Computed values

C3H12AlN (space group R3m); HSE06+D3(BJ); calculated E_gap 6.7 eV